Crystal & System & Functional & Remark & Segregation energy from substitutional solution in the RuAl bulk (negative when the solute is bound) [eV] \\
\hline
Al replacing Ru at the Σ7 (321) symmetric tilt boundary about [-111] in CsCl-type RuAl & on an Ru site 1.4 Å from the boundary plane, one antisite atom per 1.00 nm² & r2SCAN meta-GGA & not checked against measurements & -0.45 \\